{"compound": "interstitial O near the interface of amorphous HfO2 on amorphous InGaZnO4", "system": "4.5 Å into the amorphous InGaZnO4 from interface 2, bonded to 2 O at charge +2, bonded to 1 In + 2 Zn at charge -2", "method": "TASK", "remark": "one site in one model; one charge is only metastable; the glass itself may hold the carrier; not converged with the cell's size; the same calculation in HSE06 missed its lab check", "+2/+1 CTL referenced to the VBM of amorphous InGaZnO4 [eV]": -0.25}
{"compound": "amorphous InGaZnO4 generated with a cooling rate of 3 K/ps", "system": "O atom (neighbours Ga at 1.88 Å (which has 4 O), Ga at 1.88 Å (5 O), In at 2.07 Å (5 O); 3.93 Å from the defect) at an O vacancy (charge 0; the missing O was bonded to 2 In, 1 Ga and 1 Zn; nearest metals Zn at 1.5 Å, In at 1.9 Å, Ga at 2.1 Å, In at 3.0 Å and Ga at 3.6 Å)", "method": "LAK with a full core hole on r2SCAN geometries", "remark": "such values missed their lab check; a learned potential made the glass; includes a lasting rearrangement of the glass", "change in oxygen K-edge X-ray absorption onset energy from that of the same atom without the defect [eV]": 0.23, "shift in the center of gravity of the O K-edge absorption relative to the same atom without the defect [eV]": -0.04}
{"compound": "amorphous In-Ga-Zn-O (In:Ga:Zn = 2:1:3)", "system": "In atom (neighbours O at 2.11, 2.13, 2.18, 2.22, 2.27 and 2.36 Å; nearest metal In at 3.07 Å; 4.39 Å from the defect) at an O vacancy with one H 2.1 Å away (charge 0; as H on metal; the missing O was bonded to 2 In, 1 Ga and 1 Zn; the metals nearest to the vacant site are In at 1.7 Å, In at 1.8 Å, Ga at 2.5 Å, Zn at 2.6 Å and Zn at 3.2 Å)", "method": "DFT (r2SCAN)", "remark": "not checked against measurements; a learned potential made the glass; this method's Ga and In couplings were 30 to 70% too small in two measured radicals; the isotropic part lacks core polarization; this form is never the stable one in HSE06", "¹¹⁵In isotropic hyperfine coupling constant [MHz]": -25.7, "principal value of A(¹¹⁵In) with the smallest magnitude [MHz]": -25.1, "¹¹⁵In A-tensor principal value (middle by absolute value) [MHz]": -25.8, "¹¹⁵In A-tensor principal value (largest by absolute value) [MHz]": -26.3}
{"compound": "RhCl(CO)2 adsorbed on Rh(111) precovered with 11.9 Al per nm²", "system": "1.01 nm² cell", "method": "optB88-vdW//rev-vdW-DF2", "remark": "the same calculation in rev-vdW-DF2 missed its lab check on clean surfaces; a bond is so stretched that an adsorbate may be little more than its pieces; an adsorbed state may be short-lived; it may split as it lands; the search may have missed a lower arrangement of the layer", "adsorption energy (negative values indicate binding) [eV]": -4.24, "adsorption energy relative to that on the clean surface (positive = destabilized) [eV]": -0.71}
{"compound": "(100) surface of molybdenum, initially bare, with 5.1 fluorine atoms added per square nanometer", "system": "recoil ejection of Mo from the surface, kick along the outward normal to the Mo atom, which has 9 Mo-Mo and 1 Mo-F bonds to the surface and lies 1.48 Å below the highest atom, 0.79 nm² cell at 0 K, one trajectory after a recoil of 7.082 eV", "method": "r2SCAN molecular dynamics", "largest force drawing Mo back toward the surface [eV/Å]": 4.86, "upward displacement of the Mo atom at maximum force [Å]": 0.55, "angle between the flight direction and the surface normal as the Mo comes clear [°]": 12, "parallel kinetic energy E_∥ of Mo on clearing the surface [eV]": 0.01, "lattice kinetic energy as the departing Mo atom clears the slab [eV]": 0.68, "largest slab-atom displacement at the moment the ejected Mo comes clear [Å]": 1.46}
{"compound": "W(110)/a-Al2O3/W(110) MIM structure with 6.2 added oxygen atoms per nm²", "system": "O atom (bonded to 1 Si at 1.61 Å and 2 Al at 1.83 to 1.97 Å; bonded to the added Si; 3.8 Å into the amorphous Al2O3 from the electrode's outer plane) at Si on Al's site (3.1 Å into the amorphous Al2O3 from the electrode's outer plane) in a stack", "method": "LAK ΔSCF on r2SCAN geometries", "remark": "atoms' shifts narrowly missed their lab check; one small model of the interface; the stack has a lower, rebuilt form; includes a wider rearrangement of the stack", "XPS binding-energy shift of O 1s from the same atom's defect-free value [eV]": 0.97}
{"compound": "(101)-oriented α-cristobalite SiO2 with a single-silanol surface concentration of 4.9 × 10¹⁴ cm⁻²", "system": "Sb atom (in C6H18ClInSbSi2; bonded to 2 Si and In) of the adsorbed product of the step O-InCl2* + Sb(SiMe3)3 → O-InCl(Sb(SiMe3)2)* + SiMe3Cl (earlier: InCl3 monomer binds at O-H and loses Cl as HCl), coverage 0.61 per nm²", "method": "PBEsol ΔSCF on r2SCAN+rVV10 geometries", "remark": "not checked against measurements; the product may have lower forms; less sure, as electrons probably drifted into a level that the hole pulls down", "core-level Sb 3d5/2 binding-energy shift (relative to Sb bonded to 3 Si in gaseous Sb(SiMe3)3) [eV]": 0.63}
{"compound": "single S atom adsorbed on Al(100)", "method": "r2SCAN+rVV10", "d_min(adatom–Al) at the lowest-energy adsorption site [Å]": 2.27, "z_ad − z_top(clean) at the lowest-energy site [Å]": 1.49, "magnitude of the Hirshfeld atomic spin population N↑ − N↓ of the adatom at the minimum-energy site [Bohr magnetons]": 0.00}
{"compound": "m-hafnium dioxide", "system": "complex formed by substitutional Ta on the Hf site and substitutional Zr on the Hf site (TaHf–ZrHf), charge 0, spin 1/2, about C1 symmetry, nucleus: Hf with 7 O at 2.04 to 2.25 Å, 3.44 Å from the atom with the most spin", "method": "DD-PBE0 on HSE06 geometries", "remark": "hardly checked against measurements for such a metal; the isotropic part lacks core polarization", "¹⁷⁷Hf isotropic hyperfine parameter a_iso [MHz]": 7.12, "¹⁷⁷Hf dipolar HFC A_dip (A∥ = A_iso + 2A_dip) [MHz]": 0.27}
{"compound": "amorphous In-Ga-Zn oxide (In:Ga:Zn = 4:1:1)", "system": "O atom (bonded to 3 In and 1 Zn at 2.07 to 2.19 Å), defect-free, quenched sample 5", "method": "HSE06 on r2SCAN geometries", "remark": "such values missed their lab check; a learned potential made the glass; the sign means little, as η is near 1", "nuclear quadrupole coupling constant C_Q of ¹⁷O [MHz]": 2.16}
{"compound": "monoclinic zirconium oxide", "space_group": "P21/c", "system": "substitutional N on the O site (NO), on the O site with 3 Zr neighbours at a mean 2.09 Å, net spin 1 μB at charge +4 and 0 μB at charge +3, in a metastable form at charge +4", "method": "DFT (r2SCAN)", "remark": "it has rearranged away from the named sites; one charge is never the lowest (negative U); the spin is unsure; such values missed their lab check", "ħω_eff, charge state q = +4, along the +4/+3 configuration coordinate [meV]": 44, "ΔE_rel at q = +3, initial geometry q = +4 [eV]": 1.20, "electron–phonon coupling strength (Huang–Rhys factor) in charge state +3, from the geometry of charge state +4": 25, "ħω_eff, charge state q = +3, along the +4/+3 configuration coordinate [meV]": 42, "full width at half maximum of the emission band at 0 K for electron capture at charge +4 [eV]": 0.58}
{"compound": "Mo(110)/a-Al2O3/Mo(110) MIM structure with 6.2 added oxygen atoms per nm²", "system": "added Ti atom (bonded to 4 O at 1.87 to 2.00 Å and 2 Mo at 3.02 to 3.37 Å; 2.3 Å into the amorphous Al2O3 from the electrode's outer plane) at Ti on Al's site (2.3 Å into the amorphous Al2O3 from the electrode's outer plane) in a stack", "method": "PBEsol ΔSCF on r2SCAN geometries", "remark": "atoms' shifts narrowly missed their lab check; one small model of the interface; the stack has a lower, rebuilt form; includes a wider rearrangement of the stack; atoms move off their sites; a final state screened by an electron from the metal, up to 1 eV under the poorly screened one; the oxide's binding energies are probably too high", "Fermi-level-referenced Ti 2p3/2 binding energy (calibrated with one measured line) [eV]": 456.12}
{"compound": "amorphous In-Ga-Zn-O (In:Ga:Zn = 3:1:2)", "system": "In atom (neighbours O at 2.06, 2.13, 2.19, 2.22 and 2.22 Å; nearest metal Ga at 3.04 Å; 1.96 Å from the defect) at an O vacancy (charge +2; the missing O was bonded to 2 In, 1 Ga and 1 Zn; nearest metals In at 2.0 Å, Ga at 2.1 Å, In at 2.6 Å, Zn at 2.8 Å and Zn at 3.2 Å)", "method": "HSE06 ΔSCF on r2SCAN geometries", "remark": "not checked against measurements; a learned potential made the glass; includes a lasting rearrangement of the glass; without the cell's charged background, about 0.2 eV higher per unit of positive charge", "In 3d core-level shift (CLS) from the mean In binding energy in the pristine film [eV]": 0.38}
{"compound": "amorphous In-Ga-Zn-O (In:Ga:Zn = 3:2:1)", "system": "O atom (bonded to 2 In and 1 Ga; 3.84 Å from the defect) at interstitial H (charge -1; as H on metal; nearest metals In at 1.8 Å, In at 1.9 Å, Zn at 3.0 Å, In at 3.2 Å and Ga at 3.2 Å)", "method": "DFT (r2SCAN)", "remark": "such values missed their lab check; a learned potential made the glass; usually not the lowest form at this charge; includes a lasting rearrangement of the glass", "nuclear quadrupole coupling constant C_Q of ¹⁷O [MHz]": 2.74, "electric field gradient asymmetry parameter": 0.80}
{"compound": "beta-trisilicon tetranitride", "space_group": "P63/m", "system": "substitutional Hg on the Si site (HgSi), charge -3, spin 1/2, about Cs symmetry, nucleus: Si with 4 N at 1.65 to 1.77 Å, 2.9 Å from the atom with the most spin, mean of 2 alike", "method": "PBEsol on HSE06 geometries", "remark": "this charge is never the stable one", "net spin within the atom's Voronoi cell [electrons]": 0.002}
{"compound": "monolayer AgSbP2S6 in the CuInP2S6 structure", "system": "in a form with no polar shift, on the polar form's lattice", "method": "DFT (PBEsol)", "remark": "not checked against measurements", "total energy minus that of the polar form [meV per 10-atom cell]": 1.6}
{"compound": "rock-salt magnesium monoxide", "system": "complex formed by substitutional Sc on the Mg site and the Mg vacancy (ScMg–VMg), charge +2, spin 3/2, about C2v symmetry, nucleus: Mg with 6 O at 2.03 to 2.20 Å, 4.78 Å from the atom with the most spin, mean of 2 alike", "method": "hybrid DFT (HSE06)", "e²qQ/h for ²⁵Mg [MHz]": 3.76, "asymmetry parameter η": 0.06, "net spin within the atom's Voronoi cell [electrons]": 0.005, "s-orbital spin population in the atom's PAW sphere [electrons]": -0.002, "site-projected net spin of p character (PAW sphere) [electrons]": 0.001, "d-orbital spin population in the atom's PAW sphere [electrons]": 0.002}
{"compound": "Bi adatom on suspended single-layer 1H-MoS2 with a single Re_Mo substitution", "method": "rev-vdW-DF2 on r2SCAN+rVV10 geometries", "remark": "not checked against measurements; assumes that the spin changes freely", "permeation barrier across the sheet, referenced to the lowest-energy site [eV]": 6.73}
{"compound": "the reaction N2H4* → 2 NH2* on Ir(111) precovered with 2.9 CH2CHCH2 per nm²", "system": "1.03 nm² cell", "method": "rev-vdW-DF2", "remark": "this method missed its lab check on clean surfaces' barriers; the layer rearranges into a higher form than its reference, and a lower one may exist", "activation energy (E_a) relative to the adsorbed reactant state [eV]": 0.19, "reverse activation barrier from the separately adsorbed products [eV]": 1.41, "TS energy shift, covered minus clean surface, gas-referenced [eV]": 0.54}
{"compound": "cleavage by aqueous HF of the P–O bond in the PSG cluster model PO(OH)2-OSi(OH)3", "system": "3 further explicit waters, etchant at 1 mol/L, associative path", "method": "r2SCAN-D4/SMD//B3LYP-D4", "remark": "this method missed its lab check", "Gibbs free energy of the reactant complex relative to the separated reactants at 25 °C [kJ mol⁻¹]": -22.3}
{"compound": "amorphous InZnO_x (In/Zn = 1/5)", "system": "O atom (bonded to 2 In and 2 Zn; 2.93 Å from the defect) at an O vacancy (charge 0; the missing O was bonded to 1 In and 3 Zn; nearest metals Zn at 1.3 Å, Zn at 1.5 Å, Zn at 2.1 Å, In at 2.6 Å and In at 3.4 Å)", "method": "LAK on r2SCAN geometries", "remark": "such values missed their lab check; a learned potential made the glass; includes a lasting rearrangement of the glass", "nuclear quadrupole coupling constant C_Q of ¹⁷O [MHz]": 1.42}
{"compound": "gas-phase ligand-exchange TS for Nb(CH3)3Cl2 + Zn(C2H5)2 → Nb(C2H5)(CH3)3Cl + Zn(C2H5)Cl", "system": "singlet path", "method": "ωB97X-D3(BJ)", "Mayer bond order of the additional C–Zn bond between the two reactants": 0.27, "sum of Hirshfeld charges on the atoms of the first reactant [e]": -0.07}
{"compound": "surface reaction SiH2I2* → SiHI2* + H* on the (110) face of CsCl-type RuSi with mixed Ru–Si termination and 3.1 preadsorbed PF3 per nm²", "system": "0.97 nm² cell", "method": "harmonic transition-state theory on r2SCAN+rVV10//rev-vdW-DF2", "remark": "the same calculation in rev-vdW-DF2 missed its lab check on clean surfaces' barriers", "log10 of the backward rate constant in site⁻¹ s⁻¹ at 300 °C and unit coverages": 4.2, "common logarithm of the reaction probability per surface collision from the gas phase at 300 °C, layer blocking not included": 0.0}
{"compound": "MgZnO2 (Pmc21) with Cl on 3.12% of the O sites (1.3×10²¹ cm⁻³)", "system": "ordered alloy, periodic array of neutral dopants, site beside 2 Mg and 2 Zn, at the undoped r2SCAN lattice, site symmetry m, no spin-orbit coupling", "method": "HSE06 on r2SCAN geometries", "remark": "this method missed its lab check; another form is close in energy, and other methods may prefer it", "electron optical effective mass along a from the rigid bands of the pristine host at equal carrier density [mₑ]": 0.480, "rigid-band optical effective mass of the undoped host along the b axis at the same electron density [mₑ]": 0.496, "c-axis optical effective mass of the undoped host at the same electron density in the rigid-band approximation [mₑ]": 0.488}
{"compound": "otherwise clean Si(001)-2×1, with one C atom in the nearest like top site that isn't bonded to the site", "system": "reaction SiH3* → SiH2* + H* (decomposition of an adsorbed fragment; the group's H moves to a surface Si atom that is three or more bonds from its site) at the two atoms of one dimer (Si-SiH3 and Si-H), 2.36 nm² cell", "method": "r2SCAN+rVV10", "remark": "a bare dimer is flat rather than buckled in some state", "zero-point energy correction to the reaction energy [eV]": -0.04}
{"compound": "pre-reactive complex for gas-phase ligand exchange between InH(CH3)2 and AlH3 to form InH2(CH3) and AlH2(CH3)", "system": "singlet", "method": "ωB97X-D3(BJ)", "ΔS(298 K, 1 bar) relative to separated reactants [J/(mol K)]": -153.4, "In–Al distance for the extra bond between the two reactants [Å]": 2.76, "Mayer bond order of the additional In–Al bond between the two reactants": 0.27, "H–Al distance for the extra bond between the two reactants [Å]": 1.72, "Mayer bond order of the additional H–Al bond between the two reactants": 0.60, "sum of Hirshfeld charges on the atoms of the first reactant [e]": 0.13}
{"compound": "Ca-doped layered hexagonal ZnS (33.3% of cation sites, layers held flat)", "system": "stress-free, one quasi-random Zn32Ca16S48 cell", "method": "DFT-LDA", "remark": "the same calculation in HSE06 missed its lab check", "calculated electronic band gap (counting any defect levels) [eV]": 1.62}
{"compound": "TS3 (Si(OSiH3)(OH)2-OSiH3 + H3PO4, Si–O cleavage path, SiO2 cluster model, aq.)", "system": "6 further explicit waters, etchant at 1 mol/L, associative path; at this point: Si-O breaks", "method": "B3LYP-D4/C-PCM", "Si(central)–O(leaving) bond length [Å]": 2.331, "imaginary frequency magnitude [1/cm]": 90}
{"compound": "tetragonal Ti2CN", "space_group": "I41/amd", "system": "diffusion of Ti-site Y via Ti vacancies, an ordered alloy", "method": "optB86b-vdW on r2SCAN geometries", "remark": "not checked against measurements", "solute–vacancy binding enthalpy at 0 K (positive when the pair is bound) [eV]": 0.09}
{"compound": "pristine (10-10) face of GaN", "system": "ordered monolayer of the carboxylic acid C12H24O3 (R-COOH → RCOO* + H*, R = 11-hydroxyundecyl, H* on a surface anion)", "method": "rev-vdW-DF2", "remark": "not checked against measurements; a small difference, which magnifies errors", "reaction energy per additional molecule as coverage goes from 2.43 to 3.04 nm⁻² (negative if favourable) [eV]": -4.6, "reaction energy per additional molecule as coverage goes from 3.04 to 4.06 nm⁻² (negative if favourable) [eV]": -3.0}
{"compound": "cubic nickel monoaluminide", "space_group": "Pm-3m", "system": "under a constant hydrostatic pressure of 8 GPa, in tension along [100], other stresses relaxed, stress and strain counted from the hydrostatic state", "method": "DFT (r2SCAN)", "remark": "past the first instability in r2SCAN", "true stress σ at a tensile strain of 37.5% [GPa]": 34.4}
{"compound": "tetragonal vanadium trialuminide", "space_group": "I4/mmm", "system": "D022 structure, in tension along [001], other stresses relaxed", "method": "RPBE", "remark": "the same calculation in r2SCAN missed its lab check; in r2SCAN an instability sets in before the peak", "ideal strength in tension (first peak of the true stress vs. strain curve) [GPa]": 27.6}